DFT results

* NaO₆Ru₂Sr (space group Pmc2₁), neutral Na vacancy (VNa), 40-atom host supercell: DFT-r2SCAN average outward relaxation of the first-neighbor shell around the defect 0.050 angstrom, maximum host-atom displacement 0.072 angstrom
* CuGaS₃Zn (space group Cm): HSEsol average electron effective mass 0.20 m_e
* ordered Mg₀.₂₅Hg₀.₁₂₅Zn₀.₆₂₅S (space group P3m1): r2SCAN+D4 calculated maximum gap around the Fermi energy 1.596 eV, calculated energy of the lowest unoccupied state relative to the highest occupied state 1.596 eV
* Sb₂SeTe₂ (space group P1̄), atomically thin sheet, 2 monolayers: DFT (LDA) E_vac − E_CBM 4.76 eV
* Al₅Co₂NiRu₂ (space group Amm2): DFT-HSE06 calculated band gap 0.00 eV
* double perovskite Ba₂CoO₆Re, neutral Co vacancy (VCo), 40-atom host supercell: DFT-PBEsol (remark: not the ground state) net spin magnetic moment per cell 7 μ_B, largest on-site spin moment 2.393 μ_B
* magnesium germanium arsenide (space group I4̄2d), Cl replacing As (ClAs), sublattice concentration 1/16: DFT-HSE06 calculated maximum gap around the Fermi energy 0.540 eV, calculated energy of the lowest unoccupied state relative to the highest occupied state 0.540 eV, net spin magnetic moment per cell 2 μ_B, largest on-site spin moment 0.264 μ_B
* AsCrSe (space group P2₁3), (0 0 1) surface plane, film thickness 12.1 Å: mBEEF E_vac − E_CBM 4.76 eV
* ordered ZrS₁.₅Se₀.₅ (space group Pmn2₁): mBEEF (remark: doubtful: it includes the strain energy of another functional's geometry) formation energy -1.66 eV atom⁻¹
* CoPt5 (space group P-62m), (10-10) surface, 12.3 Å film: DFT-r2SCAN workfunction 5.21 eV
* AgInTe₃Zr (space group P2₁/m), (0 1 0) surface plane, film thickness 10.2 Å: DFT-PBEsol surface energy per unit area 0.46 J m⁻²
* iron (space group P6/mmm), (101̄0) surface plane, film thickness 4.5 Å: DFT (LDA) DOS near EF (about ±0.2 eV) 1.568 states/eV per atom, degree of spin polarisation around EF -21.28 %, largest on-site spin moment 2.530 μ_B
* NbTa₁₀ (space group C2/m), (0 0 1) surface plane, film thickness 21.3 Å: r2SCAN+SOC DOS near EF (about ±0.2 eV) 1.213 states/eV per atom
* C₂N₃Ti₄V (space group R3m), Sn replacing Ti (Sn_{Ti}) (site 1 of 4), sublattice concentration 1/16: SCAN+rVV10 (remark: doubtful: it includes the strain energy of another functional's geometry) substitution energy E_sub 7.11 eV
* TaMoB (space group Cmcm), (001) surface, 7.9 Å film: DFT-r2SCAN DOS near EF (about ±0.2 eV) 0.639 states/eV per atom
* PdTe₂Zr₆ (space group P6̄2m): PET-MAD-S 1.6 (machine-learned potential) compression modulus 118 GPa